Calculated properties

A neutral missing aluminum atom (V(Al)) in Ti3MoAl2 (space group P-3m1, #164) (54-site supercell, all Δμ = 0 relative to the elemental phases) was studied in DFT-PBEsol, where its energy of formation equals 2.65 eV.
Within DFT-HSE06, a neutral Pd-on-Pt antisite (12-fold site) in Pt2PdAl (space group Fmmm) (32-atom cell, from the pure elements) (remark: doubtful: it includes the strain energy of another functional's geometry) is found to have an energy of formation of 0.09 eV.
Within DFT-PBEsol, a neutral missing aluminum atom (V(Al)) (12-fold site) in Mo3Co2PtAl2 (space group Pm, #6) (32-site supercell, all Δμ = 0 relative to the elemental phases) is found to have an energy of formation of 2.83 eV.
Within r²SCAN+D3(BJ)-ATM, neutral interstitial titanium (Ti(i)) in TiPt5P (space group P4/mmm, #123) (28-site supercell, all Δμ = 0 relative to the elemental phases) is found to have an energy of formation of 2.36 eV.
Within DFT-HSE06, a neutral missing zinc atom (V(Zn)) (next to 1 Ga and 2 Zn) in Hf2Zn3Ga (space group Pmm2, #25) (36-site supercell, all Δμ = 0 relative to the elemental phases) (remark: doubtful: it includes the strain energy of another functional's geometry) is found to have an energy of formation of 1.89 eV.
Within DFT-HSE06, a neutral Sn interstitial in MgZnSn3O8 (space group Cm) (26-atom cell, from the pure elements) is found to have an energy of formation of 4.31 eV.
A neutral missing tantalum atom (V(Ta)) in TaOCl2Br (space group C2/m, #12) (30-site supercell, all Δμ = 0 relative to the elemental phases) was studied in r²SCAN+D3(BJ), where its energy of formation equals 11.51 eV.
Within PET-OMat-S (machine-learned potential), a neutral Sn vacancy (site 4 of 4) in Sn2Ge3 (space group Cm) (30-atom cell, Sn-rich) is found to have an energy of formation of 2.19 eV.
Within N12, a neutral Ca vacancy (5-fold site) in Ca4Pt3 (space group R-3m) (28-atom cell, Pt-rich) (remark: doubtful: it includes the strain energy of another functional's geometry) is found to have an energy of formation of 0.88 eV.
A neutral missing gallium atom (V(Ga)) (site 1 of 3) in Y2RuNi3Ga4 (space group P-4m2, #115) (30-site supercell, all Δμ = 0 relative to the elemental phases) was studied in DFT-r2SCAN, where its energy of formation equals 1.66 eV.
Within MACE-MPA-0 (machine-learned potential), neutral tantalum on the copper site (Ta(Cu)) in TaAu2Cu (space group P4/mmm, #123) (32-site supercell, all Δμ = 0 relative to the elemental phases) is found to have an energy of formation of 1.12 eV.
Within DFT-HSE06, a neutral hydrogen interstitial defect (H(i)) in HfNbTi3C5 (space group R3m, #160) (40-site supercell, all Δμ = 0 relative to the elemental phases) (remark: doubtful: it includes the strain energy of another functional's geometry) is found to have an energy of formation of 0.87 eV.
A neutral missing tellurium atom (V(Te)) (site 5 of 6) in CdHg5Te6 (space group P3m1, #156) (36-site supercell, all Δμ = 0 relative to the elemental phases) was studied in PBEsol+D3 (remark: doubtful: it includes the strain energy of another functional's geometry), where its energy of formation equals 2.75 eV.
Within DFT-PBEsol, a neutral missing gallium atom (V(Ga)) in Ni9Ga2As (space group P4/mmm, #123) (48-site supercell, all Δμ = 0 relative to the elemental phases) is found to have an energy of formation of 3.49 eV.
A neutral missing gallium atom (V(Ga)) (site 3 of 4) in InGa4AlSb6 (space group Pm, #6) (24-site supercell, all Δμ = 0 relative to the elemental phases) was studied in DFT-PBEsol (remark: doubtful), where its energy of formation equals 1.96 eV.
Within BEEF-vdW, a neutral Cd vacancy (site 3 of 3) in Cd3ZnS2Te2 (space group P3m1) (32-atom cell, from the pure elements) (remark: doubtful) is found to have an energy of formation of 2.48 eV.